First-principles data

| formula | symmetry | system | method | energy relative to the unstrained cell [meV/atom] | mean in-plane stress, positive in tension [GPa] |
|---|---|---|---|---|---|
| HfNiGa | P-62m | +3% biaxial strain in the (0001) plane | PET-OMat-S (machine-learned potential) | 10.57 | 3.755 |